{"compound": "triclinic Ti4Ru2Ir", "space_group": "P-1", "method": "GAM", "remark": "doubtful: it includes the strain energy of another functional's geometry", "E_mix (ref. Ti4Ir3 and Ti4Ru3, both R-3) [meV atom⁻¹]": -34.24}